Computed values

PET-OMAD-S (machine-learned potential) gives the Au_Ga⁰ defect in triclinic Au6Cu3Ga2 (P-1, triclinic) (33-atom simulation cell, with respect to the elemental phases) a defect formation enthalpy ΔH_f of 0.48 eV.
MACE-MPA-0 (machine-learned potential) gives the V_Bi⁰ defect (site 1 of 4) in tetragonal Ca4Ni3Bi8 (P-4m2, tetragonal) (30-atom simulation cell, with respect to the elemental phases) a defect formation enthalpy ΔH_f of 1.06 eV.
HSE06 gives a neutral W vacancy (site 2 of 2) in W2Ir5Pt (Amm2) (32-atom cell, from the pure elements) (remark: doubtful: it includes the strain energy of another functional's geometry) a defect formation enthalpy ΔH_f of 2.09 eV.
HSE06 predicts that the V_S⁰ defect (site 2 of 8) in trigonal WMo2SnS8 (P3m1, trigonal) (36-atom simulation cell, with respect to the elemental phases) (remark: doubtful: it includes the strain energy of another functional's geometry) has a defect formation enthalpy ΔH_f of 3.48 eV.
PET-MAD-S 1.6 (machine-learned potential) predicts that the V_Sc⁰ defect (next to 4 Pt and 12 Zn) in monoclinic Sc3Pt2Zn9 (C2/m, monoclinic) (28-atom simulation cell, with respect to the elemental phases) has a defect formation enthalpy ΔH_f of 2.56 eV.
PBEsol gives a neutral N vacancy (site 2 of 5) in Zr5V2C2N5 (P1) (28-atom cell, from the pure elements) (remark: doubtful: the cells may differ in a second way, such as a distortion that only some of them made, so their differences needn't come from the stated change) a defect formation enthalpy ΔH_f of 2.57 eV.
MACE-MPA-0 (machine-learned potential) predicts that the V_Te⁰ defect (site 4 of 6) in monoclinic Cd2ZnTe3 (Pm, monoclinic) (24-atom simulation cell, with respect to the elemental phases) has a defect formation enthalpy ΔH_f of 2.54 eV.
PBEsol predicts that the V_O⁰ defect (2-fold site) in orthorhombic PbHfO3 (lead hafnate) (Ima2, orthorhombic) (30-atom simulation cell, with respect to the elemental phases) has a defect formation enthalpy ΔH_f of 4.96 eV.
MACE-MPA-0 (machine-learned potential) predicts that the Al_Cu⁰ defect (11-fold site) in hexagonal TiCu3Al2 (P6_3/mmc, hexagonal) (48-atom simulation cell, with respect to the elemental phases) has a defect formation enthalpy ΔH_f of 0.35 eV.
r2SCAN predicts that the v_S⁰ defect (3-fold site) in hexagonal Na2NbVS4 (P-6m2, hexagonal) (32-atom simulation cell, with respect to the elemental phases) (remark: doubtful: the reference from which the result counts may be unsound) has a defect formation enthalpy ΔH_f of 2.43 eV.
r2SCAN gives the V_Nb⁰ defect (site 2 of 3) in monoclinic Ti4Nb3 (P2_1/m, monoclinic) (28-site supercell, μ_Nb at the Nb-rich limit) a defect formation enthalpy ΔH_f of 2.00 eV.
r2SCAN+SOC gives the Nb_Hf⁰ defect (next to 2 C and 4 N) in tetragonal Hf2Nb2CN3 (P4/mmm, tetragonal) (32-atom simulation cell, with respect to the elemental phases) (remark: doubtful: it includes the strain energy of another functional's geometry) a defect formation enthalpy ΔH_f of 1.17 eV.
PBEsol predicts that the Nb_Ta⁰ defect in tetragonal TaNbIn (I4mm, tetragonal) (27-atom simulation cell, with respect to the elemental phases) has a defect formation enthalpy ΔH_f of -0.15 eV.
LDA gives the V_Ti⁰ defect in tetragonal Rb2TiBrI5 (I4mm, tetragonal) (36-atom simulation cell, with respect to the elemental phases) (remark: doubtful: it includes the strain energy of another functional's geometry) a defect formation enthalpy ΔH_f of 4.47 eV.
r2SCAN predicts that the Ti_Pd⁰ defect in orthorhombic TiPtPd (Pnma, orthorhombic) (24-atom simulation cell, with respect to the elemental phases) has a defect formation enthalpy ΔH_f of 0.40 eV.
AM05 gives a neutral Se vacancy (next to 3 Cd and 1 Hg) in Cd4HgS2Se3 (Cm) (30-atom cell, from the pure elements) (remark: doubtful: it includes the strain energy of another functional's geometry) a defect formation enthalpy ΔH_f of 2.46 eV.
r2SCAN+rVV10 predicts that the N_i⁰ defect in trigonal HfCo2NiSi5 (P3m1, trigonal) (36-atom simulation cell, with respect to the elemental phases) has a defect formation enthalpy ΔH_f of -1.36 eV.
PBEsol gives the V_Se⁰ defect (site 2 of 3) in trigonal MgZn7S5Se3 (P3m1, trigonal) (48-atom simulation cell, with respect to the elemental phases) a defect formation enthalpy ΔH_f of 3.03 eV.
r2SCAN gives the V_Sb⁰ defect (next to 3 Cu) in hexagonal Sr2NiCuSb2 (P-6m2, hexagonal) (24-atom simulation cell, with respect to the elemental phases) (remark: doubtful) a defect formation enthalpy ΔH_f of 3.52 eV.
OFR2 predicts that the V_Pt⁰ defect in trigonal Pt3Pd3Ge2Si (P3, trigonal) (27-atom simulation cell, with respect to the elemental phases) (remark: doubtful: it includes the strain energy of another functional's geometry) has a defect formation enthalpy ΔH_f of 0.98 eV.
r2SCAN+rVV10 gives the V_Ga⁰ defect in orthorhombic ZnGa2SnN4 (Pmm2, orthorhombic) (32-atom simulation cell, with respect to the elemental phases) (remark: doubtful: it includes the strain energy of another functional's geometry) a defect formation enthalpy ΔH_f of 6.79 eV.
PBEsol gives the As_Sc⁰ defect (next to 3 As and 3 S) in triclinic Sc6SbAs3S2 (P-1, triclinic) (36-atom simulation cell, with respect to the elemental phases) a defect formation enthalpy ΔH_f of 4.02 eV.
optB88-vdW gives a neutral La-on-Cd antisite in CsLaCdTe3 (Cmcm) (36-atom cell, from the pure elements) (remark: doubtful: it includes the strain energy of another functional's geometry) a defect formation enthalpy ΔH_f of -0.54 eV.
HSE06 gives the v_V⁰ defect (site 2 of 2) in monoclinic V3MnO8 (C2, monoclinic) (24-atom simulation cell, with respect to the elemental phases) (remark: not the ground state; doubtful: it includes the strain energy of another functional's geometry) a defect formation enthalpy ΔH_f of 10.73 eV.
PBEsol predicts that the Mg_La⁰ defect (12-fold site) in tetragonal MgLa3Ag4 (P4/mmm, tetragonal) (32-atom simulation cell, with respect to the elemental phases) (remark: doubtful: the cell's symmetry or starting geometry may have kept it from a lower structure) has a defect formation enthalpy ΔH_f of -0.03 eV.
PET-MAD-S 1.6 (machine-learned potential) gives a neutral H interstitial in rock-salt YSe (Fm-3m) (32-atom cell, Se-rich) a defect formation enthalpy ΔH_f of -0.02 eV.
PET-OMat-S (machine-learned potential) gives the He_i⁰ defect in orthorhombic HfTi2N4 (Cmcm, orthorhombic) (42-atom simulation cell, with respect to the elemental phases) a defect formation enthalpy ΔH_f of 3.21 eV.
PET-MAD-S 1.6 (machine-learned potential) predicts that the Pt_i⁰ defect in rhombohedral Pt3In4 (R-3m, rhombohedral) (28-site supercell, μ_In at the In-rich limit) has a defect formation enthalpy ΔH_f of 1.25 eV.
PBEsol predicts that the v_Ni⁰ defect (site 2 of 5) in tetragonal VNi14Ge (P4/mmm, tetragonal) (32-atom simulation cell, with respect to the elemental phases) has a defect formation enthalpy ΔH_f of 1.41 eV.
r2SCAN gives the V_Te⁰ defect (next to 2 Cd and 2 Zn) in orthorhombic Cd3ZnSe2Te2 (Pmm2, orthorhombic) (32-atom simulation cell, with respect to the elemental phases) a defect formation enthalpy ΔH_f of 2.65 eV.
r2SCAN+D4 predicts that the V_In⁰ defect (site 2 of 2) in tetragonal Ag15In4Sb (P4/mmm, tetragonal) (40-atom simulation cell, with respect to the elemental phases) has a defect formation enthalpy ΔH_f of 0.97 eV.
PET-OMat-S (machine-learned potential) predicts that the V_B⁰ defect (site 2 of 2) in hexagonal Rh6B2Sn3Bi2 (P-62m, hexagonal) (26-atom simulation cell, with respect to the elemental phases) has a defect formation enthalpy ΔH_f of 1.50 eV.